Computed values

Compound  Symmetry  System  Theory  Remark  Volume per atom [Å³ per atom]
CuIn4  I4/mmm, no. 139  -  PET-MAD-S 1.6 (machine-learned potential)  doubtful: it relaxed to a cell whose proportions differ from the given one's by over 8%  22.3
Ag6NAs  P-6m2, no. 187  -  DFT-PBEsol  -  16.5
In3Ga2AlN6  P3m1, no. 156  -  DFT-PBEsol  -  13.2
KBiHf2O6  Fm-3m, no. 225  -  DFT-PBE  -  14.3
Zr2GeSiO8  Cmm2, no. 35  -  rigid-ion Morse (force field)  -  10.8
AlSbP2Br2  P2/m, no. 10  under 4 GPa pressure  PET-MAD-S 1.6 (machine-learned potential)  -  22.2
InGa5N6  Cm, no. 8  -1% isotropic strain within the (001) plane  GFN1-xTB (tight binding)  -  13.4
Mo4S7Se  P3m1, no. 156  under 1 GPa pressure  PBE+D3(BJ)  -  17.2